Computed values

Within PBEsol, Co3Nb3Ge2Si (P-6) is found to have a formation enthalpy of -0.55 eV/atom.
Within PBEsol, Sn2Ni3Pd3 (Pmm2) is found to have a formation enthalpy of -0.32 eV/atom.
HfCaH6 (R-3m) was studied in PBEsol (remark: doubtful: it includes the strain energy of another functional's geometry), where its formation enthalpy equals -0.42 eV/atom.
ordered Ge0.25Si0.75O2 (R3m) was studied in r²SCAN, where its formation enthalpy equals -2.64 eV/atom.
Within PBE, Ni2NbHf (P4/mmm) (remark: doubtful: it includes the strain energy of another functional's geometry) is found to have a formation enthalpy of -0.21 eV/atom.
ordered Sn0.625Si0.375 (Cm) was studied in LDA (remark: doubtful: it includes the strain energy of another functional's geometry), where its formation enthalpy equals 0.15 eV/atom.
Within PET-OMat-S (machine-learned potential), Ni3W4 (Fmm2) is found to have a formation enthalpy of 0.10 eV/atom.
Within PBEsol, Al2InLa2Sb (Imm2) is found to have a formation enthalpy of -0.58 eV/atom.
HgSnSe2 (P-6m2) was studied in r²SCAN (remark: doubtful: it includes the strain energy of another functional's geometry), where its formation enthalpy equals -0.14 eV/atom.
Ti2BiNaO6 (P4mm) was studied in r²SCAN, where its formation enthalpy equals -2.68 eV/atom.
Within optB88-vdW, SnTaS3Te (P3m1) is found to have a formation enthalpy of -0.49 eV/atom.
Within PBE, AuAlNCl (R3m) (remark: doubtful: it includes the strain energy of another functional's geometry) is found to have a formation enthalpy of 0.22 eV/atom.
Within LDA, Al2GaB3N6 (P3m1) is found to have a formation enthalpy of -1.16 eV/atom.
Within PBEsol, GaInAsSb (Pmm2) is found to have a formation enthalpy of -0.13 eV/atom.
Within r²SCAN, W3NbSi8 (Immm) is found to have a formation enthalpy of -0.34 eV/atom.
GeSi4C4Sn (P3m1) was studied in SCAN (remark: doubtful: it includes the strain energy of another functional's geometry), where its formation enthalpy equals 0.29 eV/atom.